First-principles data

* dissociative ionization of gaseous WOBr2 into WOBr + Br⁺ + 2 e⁻ by electron impact: PBE0-D3(BJ)//ωB97X-D3(BJ) (remark: not checked against measurements; a ground state's spin is unsure) 0 K thermochemical threshold energy 15.80 eV
* dissociation of an isolated YBr2(NH2) molecule into YBr(NH2) and Br⁻ upon capture of a free electron: B2GP-PLYP-D3(BJ)//ωB97X-D3(BJ) (remark: not checked against measurements) 0 K thermochemical threshold energy 1.50 eV
* dissociative ionization of gaseous NI3 into NI2 + I⁺ + 2 e⁻ by electron impact: CCSD(T)//ωB97X-D3(BJ) (remark: not checked against measurements) 0 K thermochemical threshold energy 11.23 eV
* gas-phase dissociative ionization e⁻ + (CH2SiCl2)2 → C2H4Cl3Si2 (SMILES Cl[Si]1C[Si](Cl)(Cl)C1) + Cl⁺ + 2 e⁻, parent molecule: 1,1,3,3-tetrachloro-1,3-disilacyclobutane: CCSD(T)//ωB97X-D3(BJ) (remark: not checked against measurements) 0 K thermochemical threshold energy 17.63 eV
* the gas-phase dissociative electron attachment e⁻ + ZnCl2(OMe2) → ZnCl(OMe2) + Cl⁻: B2GP-PLYP-D3(BJ)//ωB97X-D3(BJ) (remark: not checked against measurements) 0 K thermochemical threshold energy 1.09 eV
* the gas-phase dissociative electron attachment e⁻ + tBuCl → CH3CCl(CH2)CH3 + H⁻, parent molecule: tert-butyl chloride: B2GP-PLYP-D3(BJ)//ωB97X-D3(BJ) (remark: not checked against measurements) 0 K thermochemical threshold energy 3.71 eV
* dissociative ionization of gaseous AlHBr2 into AlHBr + Br⁺ + 2 e⁻ by electron impact: PBE0-D3(BJ)//ωB97X-D3(BJ) (remark: not checked against measurements) 0 K thermochemical threshold energy 15.96 eV
* gas-phase ion-pair formation e⁻ + Ge(SiMe3)Cl3 → Ge(SiMe3)Cl2⁺ + Cl⁻ + e⁻: PBE0-D3(BJ)//ωB97X-D3(BJ) (remark: not checked against measurements) 0 K thermochemical threshold energy 7.29 eV
* the gas-phase dissociative electron attachment e⁻ + RhCp(CO)(NCMe) → Rh(CO)(NCMe) + Cp⁻, NCMe: acetonitrile: ωB97M-V//ωB97X-D3(BJ) (remark: not checked against measurements) 0 K thermochemical threshold energy 1.10 eV
* gas-phase dissociative electron attachment e⁻ + SnCl3(OEt) → SnCl3 + OEt⁻: r²SCAN-D4//ωB97X-D3(BJ) (remark: not checked against measurements) 0 K thermochemical threshold energy 1.30 eV
* gas-phase dissociative ionization e⁻ + GaH3(NMe3) → GaH2(NMe3)⁺ + H + 2 e⁻: r²SCAN-D4//ωB97X-D3(BJ) (remark: not checked against measurements) 0 K thermochemical threshold energy 8.89 eV
* the gas-phase dissociative ionization e⁻ + GeH2Me2 → GeH2Me⁺ + CH3 + 2 e⁻: CCSD(T)//ωB97X-D3(BJ) (remark: not checked against measurements) 0 K thermochemical threshold energy 10.70 eV
* reaction ZrOI(g) + e⁻ → ZrO⁻(g) + I(g): r²SCAN-D4//ωB97X-D3(BJ) (remark: not checked against measurements) 0 K thermochemical threshold energy 2.45 eV
* gas-phase dissociative ionization e⁻ + SiMe2(OEt) → SiMe2 + OEt⁺ (rearranged) + 2 e⁻: ωB97M-V//ωB97X-D3(BJ) (remark: not checked against measurements) 0 K thermochemical threshold energy 9.85 eV
* ZrF(OH)2⁻ + OH channel of dissociative attachment to ZrF(OH)3 in the gas phase: PBE0-D3(BJ)//ωB97X-D3(BJ) (remark: not checked against measurements) 0 K thermochemical threshold energy 4.87 eV
* the gas-phase dissociative electron attachment e⁻ + GeMe3(Me-amd) → GeMe2(Me-amd)⁻ + CH3, Me-amd: N,N'-dimethylacetamidinato: B2GP-PLYP-D3(BJ)//ωB97X-D3(BJ) (remark: not checked against measurements) 0 K thermochemical threshold energy 1.70 eV
* gas-phase ion-pair formation e⁻ + Mo(SiMe3)F5 → MoF5⁻ + SiMe3⁺ + e⁻: r²SCAN-D4//ωB97X-D3(BJ) (remark: not checked against measurements; the neutral has a lower form) 0 K thermochemical threshold energy 4.94 eV
* gas-phase dissociative electron attachment e⁻ + dmae → (CH3)2NCH2CHO + H⁻, parent molecule: 2-dimethylaminoethoxyl radical: PBE0-D3(BJ)//ωB97X-D3(BJ) (remark: not checked against measurements) 0 K thermochemical threshold energy 0.36 eV
* gas-phase dissociative ionization e⁻ + Hf(EtCp)(NMe2)3 → Hf(NMe2)3⁺ + EtCp + 2 e⁻: r²SCAN-D4//ωB97X-D3(BJ) (remark: not checked against measurements) 0 K thermochemical threshold energy 9.30 eV
* gas-phase ion-pair dissociation e⁻ + BOI → BO⁻ + I⁺ + e⁻: ωB97M-V//ωB97X-D3(BJ) (remark: not checked against measurements) 0 K thermochemical threshold energy 11.29 eV
* gas-phase dissociative electron attachment e⁻ + Ni(MeCp)(allyl) → Ni(MeCp) + allyl⁻: B2GP-PLYP-D3(BJ)//ωB97X-D3(BJ) (remark: not checked against measurements) 0 K thermochemical threshold energy 3.00 eV
* gas-phase dissociative ionization e⁻ + YCl2(NHMe) → YCl(NHMe) + Cl⁺ + 2 e⁻: ωB97M-V//ωB97X-D3(BJ) (remark: not checked against measurements) 0 K thermochemical threshold energy 18.45 eV
* reaction TiCl2(NH2)2(g) + e⁻ → TiCl(NH2)2⁻(g) + Cl(g): PBE0-D3(BJ)//ωB97X-D3(BJ) (remark: not checked against measurements; a ground state's spin is unsure) 0 K thermochemical threshold energy 3.67 eV
* reaction Al(SH)3(g) + e⁻ → Al(SH)2(g) + SH⁻(g): CCSD(T)//ωB97X-D3(BJ) (remark: not checked against measurements) 0 K thermochemical threshold energy 1.72 eV